Calculated properties

| Compound | Space group | Method | Density of states N(E) averaged over approximately E$_F$ ± 0.4 eV [states/eV per atom] |
|---|---|---|---|
| ZrNbMo$_2$Si$_2$ | Pmn2$_1$ | PBEsol | 0.600 |